First-principles data

According to DFT (PBEsol), anti-CdI2-type Ti2O (space group P-3m1) has an electronic density of states near the Fermi level (within about 0.2 eV) of 0.363 states/eV per atom and a Fermi-surface average of vF of 3.699 10⁵ m/s.